Formula; Method; Remark; Log10 of the forward rate constant in s⁻¹ (200 °C); Log10 of the forward rate constant in s⁻¹ (300 °C); Log10 of the forward rate constant in s⁻¹ (400 °C)
scission of surface-bound RuO3(OH) into surface-bound RuO3 and OH on Ru(10-11); harmonic transition-state theory on r²SCAN+rVV10//rev-vdW-DF2; "the same calculation in rev-vdW-DF2 missed its lab check on barriers; a bond is so stretched that an adsorbate may be little more than its pieces"; 8.4; 9.3; 10.0